First-principles data

ZnO, Na–Cu defect pair (Na_Zn–Cu_Zn), charge 0, spin 1, about Cs symmetry, nucleus: O with 1 Cu at 1.93 Å and 3 Zn at 1.99 to 2.02 Å, 1.93 Å from the atom with the most spin; HSE; principal ¹⁷O hyperfine value (smallest in size): 3.25 MHz; principal ¹⁷O hyperfine value (middle in size): -7.91 MHz; principal ¹⁷O hyperfine value (largest in size): -9.73 MHz; core-polarization part of the isotropic ¹⁷O hyperfine coupling: 6.92 MHz
ZrSiO4 (space group I41/amd), F on O's site next to Y on Zr's site, charge +1, spin 1/2, about C1 symmetry, nucleus: O with 1 Si at 1.66 Å and 2 Zr at 2.23 to 2.28 Å, 2.44 Å from the atom with the most spin; HSE; principal ¹⁷O hyperfine value (smallest in size): 8.95 MHz; principal ¹⁷O hyperfine value (middle in size): 10.2 MHz; principal ¹⁷O hyperfine value (largest in size): -143 MHz; core-polarization part of the isotropic ¹⁷O hyperfine coupling: 43.1 MHz